Computed values

According to r²SCAN-D4//ωB97X-D3(BJ), ion-pair dissociation of gaseous Al(CF<sub>3</sub>) into Al⁺ and CF<sub>3</sub>⁻ by electron impact (remark: not checked against measurements) has a 0 K thermochemical threshold energy of 7.43 eV. At the RPBE on rescaled r²SCAN geometries level, a freestanding (111) thin film (t = 1.19 nm) of Ag (elemental silver) [Fm-3m] (5-monolayer film, J ∥ [10-1], 300 K) (remark: not checked against measurements) shows a Sharvin conductance per unit width with E<sub>F</sub> shifted by -0.2 eV of 13.2 G₀/nm, a Sharvin conductance per unit width with E<sub>F</sub> shifted by -0.1 eV of 13.6 G₀/nm, a Sharvin conductance per unit width with E<sub>F</sub> shifted by +0.1 eV of 13.9 G₀/nm and a Sharvin conductance per unit width with E<sub>F</sub> shifted by +0.2 eV of 13.9 G₀/nm. At the ωB97M-V//ωB97X-D3(BJ) level, the gas-phase dissociative ionization e⁻ + AsOBr3 → AsOBr2⁺ (rearranged) + Br + 2 e⁻ (remark: not checked against measurements) shows a 0 K thermochemical threshold energy of 10.99 eV. According to RPBE//rev-vdW-DF2, CH<sub>3</sub>CH<sub>2</sub>O adsorbed on CH<sub>2</sub>CHCH<sub>2</sub>-precovered Mo(110) with 2.7 CH<sub>2</sub>CHCH<sub>2</sub> per nm² (lateral cell area: 1.12 nm²) (remark: the same calculation in rev-vdW-DF2 missed its lab check on clean surfaces) has an energy of formation from CH<sub>4</sub>(g), H<sub>2</sub>O(g) and H<sub>2</sub>(g) of 1.40 eV and a ΔΔE_ads vs. clean surface (positive = weaker binding) of 0.44 eV. According to rev-vdW-DF2, a parallel bilayer of PtSe2 on HfS2 in AbC CaB stacking (stacking notation starts at the bottom, capitals mark anions, common in-plane lattice imposed on the layers) (remark: not checked against measurements) has a potential step (top vacuum minus bottom vacuum) of 99.3 mV. At the HSE06 ΔSCF on r²SCAN+rVV10 geometries level, a C atom (bonded to 3 H and C; one of 3 alike) of intact adsorbed AlEt3 on hydroxylated m-HfO<sub>2</sub>(-111) slab with 2.3 singly coordinated and 2.3 bridge-bonded OH groups per nm² of surface (adsorbed at an areal density of 0.76/nm²) (remark: its lab check passed, but had no case like this; a bond of the surface opens) shows a C 1s binding energy (referenced to the vacuum level of the adsorbate-free surface, calibrated to one measured line) of 289.31 eV. According to rev-vdW-DF2, adsorbed SiH<sub>2</sub>OH on Ru(10-11) (remark: some starts fell apart, so it may be short-lived) has a minimum adsorbate–surface Si–Ru distance of 2.35 Å, a minimum adsorbate–surface H–Ru distance of 1.69 Å, an oxygen–hydrogen bond length in the adsorbate of 0.97 Å, an oxygen–silicon bond length in the adsorbate of 1.64 Å and a maximum Si-H bond length within the adsorbate of 1.86 Å. At the HSE06 level, a H interstitial (H<sub>i</sub>) in h-boron nitride [P6<sub>3</sub>/mmc] (at the measured lattice, charge 0, spin 1/2, about C3v symmetry, nucleus: N with 3 B at 1.45 Å, 2.0 Å from the atom with the most spin) (remark: this charge is never the stable one) shows a smallest-magnitude principal value of the ¹⁴N hyperfine tensor of 9.26 MHz, a ¹⁴N HFC principal value A<sub>ii</sub> (second largest in magnitude) of 9.26 MHz, a principal ¹⁴N hyperfine coupling constant of largest magnitude of 23.4 MHz and a core-polarization contribution to the ¹⁴N isotropic hyperfine coupling constant of -4.30 MHz. According to r²SCAN+rVV10, polar o-HfO<sub>2</sub> co-doped with cation-site La (6.25%) and anion-site F (3.12%) (stress-free, Hf<sub>30</sub>La<sub>2</sub>O<sub>62</sub>F<sub>2</sub> SQS supercell, one configuration) has a crystallographic density of 10.176 g cm⁻³ and an effective polar phonon wavenumber of 297 cm^-1. According to HSE06 on r²SCAN+rVV10 geometries, a vacuum-separated Hf<sub>0.5</sub>Zr<sub>0.5</sub>O<sub>2</sub> (001) slab containing 6 cation planes and constructed from the non-centrosymmetric orthorhombic structure (space group Pca2_1) (polar axis c, Hf and Zr in alternate planes, at +3% biaxial strain, with 1 × (OH⁻ added on the positive face and H⁺ added on the negative face) per 28 Å² cell) (remark: this method missed its lab check; sensitive to the arrangement of H; the k-mesh can miss a band edge) has an IP (bulk VBM, P⁺ surface) of 7.63 eV and an ionization energy (IE) from the bulk VBM at the face with negative polarization charge of 6.87 eV. According to HSE06 on r²SCAN+rVV10 geometries, an antipolar o-ZrO<sub>2</sub> (100) film (Pbca, freestanding, 6 cation layers thick) (+3% biaxially strained bare slab, indexed to a 10.1 × 5.3 × 5.1 Å cell) (remark: not checked against measurements) has an E<sub>rel</sub> of the parent bulk at equal strain (ref. unstrained bulk m-phase, P21/c) of 140.9 meV per cation. At the r2SCAN level, an O atom (bonded to 3 In at 2.05 to 2.14 Å) in In-Ga-Zn oxide (amorphous, 4:1:1 metal atomic ratio) (sample 4, generated by quenching, no defect introduced) (remark: such values missed their lab check; a learned potential made the glass) shows a ¹⁷O quadrupole coupling constant (C_Q) of 2.15 MHz and a quadrupolar asymmetry of 0.68. At the PBEsol (partly with r²SCAN force constants) + T-matrix and Boltzmann transport level, O substituting for P (O<sub>P</sub>) in zinc-blende boron monophosphide [F-43m] (charge-neutral paramagnetic centers with 1 unpaired electron, N<sub>def</sub> = 1×10^20 cm^-3) (remark: the same calculation in r2SCAN missed its lab check; leaves out scattering by the defect's spin or reorientation; from a small supercell, whose images affect the defect strongly) shows a phonon thermal conductivity at 200 K of 381 W/(m K), a phonon thermal conductivity at 400 K of 180 W/(m K) and a phonon thermal conductivity at 600 K of 126 W/(m K). At the r²SCAN on an unrelaxed geometry taken from a crystal level, gaseous Hf(C13H21)(C7H7) (C13H21 has SMILES CC(C)(C)c1cc[c-](C(C)(C)C)c1, C7H7 has SMILES C1=CC=C[CH-]C=C1) (from the crystal with space group P21/c, 4 formula units per primitive cell, hypothetical packing copied from the Zr analogue) shows an energy of the S = 1 state relative to the S = 0 state of 192 kJ/mol. According to r²SCAN+rVV10, the reaction SiHCl* → SiCl* + H* (decomposition of an adsorbed fragment; the group's H moves to a surface Si atom that is two bonds from its site) bridging the two atoms of one dimer (Si and Si) on otherwise clean Si(001)-2×1 (2.36 nm² cell) has a zero-point correction to the activation barrier of -0.09 eV. At the r²SCAN+rVV10 level, one Cu atom on suspended single-layer 1T-SnS<sub>2</sub> with a closest-spaced pair of V_S, one per face (at its adsorption site) shows a net Bader charge of Cu of 0.40 e, a Cu magnetic moment (Hirshfeld) of 0.20 μB, a net magnetic moment (spin) of 1 μB, a distance of closest approach between Cu and S atoms of 2.13 Å and a distance of closest approach between Cu and Sn atoms of 2.52 Å. At the harmonic transition-state theory on optB88-vdW//rev-vdW-DF2 level, the step in which adsorbed IrF<sub>6</sub> and adsorbed Zn react to give adsorbed IrF<sub>5</sub> and adsorbed ZnF on Ir(111) (remark: the same calculation in rev-vdW-DF2 missed its lab check on barriers) shows a log10 of the forward rate constant in s⁻¹ at 200 °C, per site at unit coverages of 12.3, a log10 of the forward rate constant in s⁻¹ at 300 °C, per site at unit coverages of 12.2, a log10 of the forward rate constant in s⁻¹ at 400 °C, per site at unit coverages of 12.2 and a log10 of the site-normalized backward rate constant in s⁻¹ at unit coverages, 300 °C of -1.4. At the r2SCAN level, a neutral vacant N site (Va<sub>N</sub>) in HfN (hafnium mononitride) [Fm-3m] (referenced to elemental N) (remark: not checked against measurements) shows an energy of formation of 3.3 eV. At the ωB97M-V//ωB97X-D3(BJ) level, the gas-phase dissociation InBr3(SMe2)⁺ (in loosely held pieces) → InBr2(SMe2)⁺ + Br (remark: not checked against measurements; DFT may falsely share the charge between the ion's pieces) shows an E<sub>diss</sub> at 0 K of 0.95 eV. At the r2SCAN level, an H atom (neighbours Ga at 1.65 Å (which has 4 O), In at 2.04 Å (5 O); nearest O at 2.53 and 2.54 Å) at an O vacancy holding one H (charge 0; as H on metal; the missing O was bonded to 1 In and 3 Ga; nearest metals Ga at 1.9 Å, Ga at 2.1 Å, In at 2.3 Å, Ga at 2.3 Å and In at 3.5 Å) in amorphous In-Ga oxide (In:Ga = 1:5) (remark: not checked against measurements; a learned potential made the glass; it may ionize in a larger cell; this form is never the stable one in HSE06) shows an A<sub>iso</sub>(¹H) of 55.4 MHz, a ¹H A-tensor principal value (smallest by absolute value) of 52.2 MHz, a ¹H HFCC (intermediate-magnitude principal component) of 53.7 MHz and a principal value of A(¹H) with the largest magnitude of 60.4 MHz. At the PBEsol (partly with r²SCAN force constants) + T-matrix and Boltzmann transport level, Nb substituting for Si (Nb<sub>Si</sub>) in β-trisilicon tetranitride (q = +1, without phonon-carrier scattering, orientational average) (remark: the same calculation in r2SCAN missed its lab check on dopants that give free carriers; the defect's scattering is probably a little low; may not be converged in the phonon mesh; rough, as it's largely extrapolated to long waves; this method makes the pure crystal's conductivity far too high) shows a lattice thermal conductivity at 300 K for a defect concentration of 1 × 10²¹ cm⁻³ of 22.4 W/(m K). According to r²SCAN+rVV10, Ca substituting for In (Ca<sub>In</sub>) in cubic indium(III) phosphide [F-43m] has a Q<sub>Bader</sub>(Ca), q = 0 of 1.43 e and a Q<sub>Bader</sub>(Ca), q = -1 of 1.42 e. According to HSE06 on r²SCAN+rVV10 geometries, graphitic-like hexagonal AlN (planarity enforced) with all-Sc cation columns along c making up 33.3% of the cation sites (Al<sub>32</sub>Sc<sub>16</sub>N<sub>48</sub> cell at its equilibrium lattice parameters) (remark: this method missed its lab check) has a computed band gap (counting any defect levels) of 2.6 eV. At the r2SCAN level, an O atom (neighbours Ga at 1.98 Å (which has 5 O), In at 2.19 Å (5 O), Ga at 2.20 Å (6 O), In at 2.32 Å (4 O); 2.22 Å from the defect) at an O vacancy (charge +1; the missing O was bonded to 2 In and 1 Ga; nearest metals Ga at 1.9 Å, In at 2.1 Å, In at 2.4 Å, Ga at 3.0 Å and Ga at 3.4 Å) in amorphous InGaO_x (In/Ga = 1/2) (remark: not checked against measurements; a learned potential made the glass; this form is never the stable one in HSE06) shows an isotropic component of the ¹⁷O hyperfine tensor of -48.1 MHz, a ¹⁷O HFC tensor principal value of least magnitude of -37.0 MHz, a ¹⁷O hyperfine tensor eigenvalue of second-largest magnitude of -37.1 MHz and a largest-magnitude ¹⁷O A-tensor principal component of -70.2 MHz.